With r2SCAN+SOC, we obtain for Nb5W4Mo (space group P4/mmm) a density of states within about 0.2 eV of the Fermi energy of 0.645 states/eV per atom.
Calculations on CdSnBi2 (110) (space group I-42d) (4.7 Å thin film) with DFT (PBEsol) yield a surface energy γ of 0.32 J m⁻².
With SevenNet-0 (machine-learned potential), we obtain for a neutral vacant In site (site 3 of 4) in In8P7As (space group Pmmm) (32-atom supercell, elemental reference states) an E_form of 1.29 eV.
With DFT (r2SCAN), we obtain for Mn4GaGe (space group Cmcm) (remark: doubtful: the cell and its end members may not have kept one structure) a mixing energy relative to Mn2Ge and Mn2Ga in the I4/mmm structure of 5.899 meV per atom.
Calculations on HfZrTiTeSe5 (space group Cm) with rev-vdW-DF2 yield a mean atomic volume of 24.9 Å³ per atom.
Calculations on the (100) surface of MgLaRhGe2 (space group I-4m2) (6.2 Å film) with r2SCAN+SOC yield a work function of 3.67 eV.
With DFT (PBEsol), we obtain for Pb3O4 (space group P4_2/mbc) a theoretical bandgap energy of 1.17 eV. Experiment gives Pb3O4 (P42/mbc) a band gap of 2.25 eV (red lead).
With DFT (PBEsol), we obtain for a Ba-for-K substitution (8-fold site) in K2P3 (space group Fddd) (1 out of 16) a substitutional energy of -0.63 eV.